Simulation summary

CoNbP (010) surface (space group #62), 3.6 Å film / hybrid DFT (HSE06) (remark: doubtful: it includes the strain energy of another functional's geometry) / surface energy γ 2.64 J/m^2
LaNi2Ga (space group P63/mmc), (10-10) surface, 7.2 Å film / DFT (r2SCAN) / average nearest-neighbor distance ⟨dNN⟩ 2.471 Å / film thickness (nucleus to nucleus) 5.806 Å / closest atom–atom distance 2.359 Å
Sc3Rh2PdGa3 (space group P31m), neutral Rh-on-Ga antisite, 27-atom cell / DFT (r2SCAN) / DOS near EF (about ±0.4 eV) 0.587 states/eV per atom
W3VS7Se (space group Pm), neutral V-on-W antisite (next to 4 S and 2 Se), 24-atom cell / TM / DOS near EF (about ±0.4 eV) 0.416 states/eV per atom
Ru6NbTa2Ti3 (space group #164) / DFT (r2SCAN) / cell length a 4.400 Å / unit-cell parameter c 10.80 Å
NiCoB (010) surface (space group #43), 6.9 Å film / DFT (LDA) / DOS near EF (about ±0.2 eV) 1.034 states/eV per atom
rhombohedral NiLaO3, La-site vanadium, 1 in 8 / DFT (PBEsol) / cell length a 5.369 Å / unit-cell parameter c 13.09 Å / volumetric strain based on volume per atom -0.331 %
PH4Br (space group #129), sheet, 2 layers / HISS / ionisation energy 8.16 eV
Ga2ZnY3 (space group #164) / DFT (PBEsol) / incompressibility 72 GPa
Ga2MnTa3C2 (space group #156) / DFT (r2SCAN) / maximum atom-resolved spin moment 3.035 Bohr magnetons
Ba3Se2Po (space group P-3m1), neutral Se-on-Po antisite, 24-atom cell / DD-RSH-CAM / computed largest gap near EF 2.764 eV / computed highest occupied to lowest unoccupied eigenvalue gap 2.764 eV
Cu3Ni4 (space group #139) / EAM (force field) / atomic volume 11.3 Å³ per atom
MoNbZrN3 (space group #164), Mo-site In, 1 in 8 / DFT (PBEsol) / DOS near EF (about ±0.4 eV) 0.399 states/eV per atom
rhombohedral KO3I (11-20) surface, 9.2 Å film / DFT (r2SCAN) / ionisation energy 6.32 eV
alpha-CeC2 (110) surface, 15.7 Å film / r2SCAN+D4 / E_vac − EF 2.50 eV; vs experimental value: CeC2 (I4/mmm): work function 2.49 eV
zinc-blende MgTe, Te-site Si, 1 in 16 / optPBE-vdW / total magnetic moment per cell 1.997 Bohr magnetons / maximum atom-resolved spin moment 0.384 Bohr magnetons
CoCu2Al8 (space group C2/m) / DFT (r2SCAN) / DOS near EF (about ±0.4 eV) 0.291 states/eV per atom
ZrTiSnS6 (space group R3) / TASK / computed energy gap 0.82 eV
Y8C4Bi (space group C2/m) / PET-OMat-S (machine-learned potential) (remark: without LO-TO splitting) / top zone-centre optical mode 453 1/cm
Ga2GeTe (space group #122) / DFT (PBEsol) / atomic volume 26.3 Å³ per atom
Pb3TiO5 (space group P21), Al substituting for Pb (site 2 of 3), 1 in 12 / r2SCAN+rVV10 / total magnetic moment per cell 1 Bohr magnetons
AlSc2Y3N6 (010) surface (space group #12), 14.7 Å film / DFT (r2SCAN) / average nearest-neighbor distance ⟨dNN⟩ 2.170 Å / film thickness (nucleus to nucleus) 13.33 Å / closest atom–atom distance 1.922 Å
Mo3GeSi5 (space group Imm2), (010) surface, 19.3 Å film / hybrid DFT (HSE06) (remark: doubtful: it includes the strain energy of another functional's geometry) / surface energy γ 3.13 J/m^2
Nb3Ti4N7 (space group #12), neutral N vacancy (site 4 of 4), 42-atom cell, from the pure elements / hybrid DFT (HSE06) (remark: doubtful: it includes the strain energy of another functional's geometry) / E_form 2.23 eV
V8Mo (space group I4/mmm), (101) surface, 5.6 Å film / hybrid DFT (HSE06) / E_vac − EF 3.72 eV
CoFe2 (space group #164) / DFT (r2SCAN) / transverse elastic wave velocity in the polycrystal 3.521 km s⁻¹ / θD^el 517.8 K
GaSc3CN (space group #164), Sc-site Hf (next to 3 C), 1 in 18 / DFT (r2SCAN) / cell length a 3.252 Å / unit-cell parameter c 19.69 Å / mean distance between the dopant and its 3 nearest neighbours 2.138 Å / volumetric strain based on volume per atom 0.040 %
SnSrNa2I6 (space group #146), neutral Na vacancy (site 1 of 2), 40-atom cell / DFT (r2SCAN) / total magnetic moment per cell 1 Bohr magnetons / maximum atom-resolved spin moment 0.057 Bohr magnetons
Zn5CdS5Se (space group #146), neutral Zn antisite on the Cd site, 48-atom cell / hybrid DFT (HSE06) / mean outward NN displacement Δr around the defect -0.149 Å / maximum host-atom displacement 0.153 Å
TiHfSi2O8 (010) surface (space group #71), 9.4 Å film / DFT (r2SCAN) / electron affinity (EA) 6.51 eV
Ba2Mg6Sn3 (space group P-62m) / HISS / DOS near EF (about ±0.4 eV) 0.290 states/eV per atom
Nb8Mn5Fe3 (space group Pm-3m) / DFT (LDA) (remark: doubtful: it includes the strain energy of another functional's geometry) / formation energy referenced to the Pm-3m phases of NbMn and NbFe 3.874 meV/atom